Calculated properties

Crystal & Symmetry & Method & Result \\
\hline
Pd₂PtW & P4mm & DFT-r2SCAN & plasma frequency 6.44 eV; rms electron group velocity at EF 5.60 ×10⁵ m/s; ρ0λ product 7.20 ×10⁻¹⁶ Ω m²; lowest free-carrier plasma energy 5.14 eV; maximum Drude plasma frequency 7.00 eV; resistivity–mean free path product along the best axis 6.26 ×10⁻¹⁶ Ω m² \\
AgF₁₂In₃Tl₂ & R3̄m & DFT-r2SCAN & shortest In–F bond length 2.03 angstrom; shortest Tl–F bond length 2.60 angstrom; shortest Ag–F bond length 2.64 angstrom \\